{"formula": "(01-1)-oriented Ba3Mo2O18P4 surface", "sg": "P-1", "case": "terminated by O (out of BaO2P), with O, BaOP (out of BaO2P) and 2 O beneath, from the bulk band edges", "xc": "r2SCAN+U", "electron affinity [eV]": 4.23}
{"formula": "SrAl2O4", "sg": "P63", "case": "(10-10) surface, ending in 2 O over O", "xc": "r2SCAN", "filled surface states above valence top [eV]": 1.09, "empty surface states below conduction bottom [eV]": 0.46, "tensile surface stress averaged over directions [N/m]": -1.1}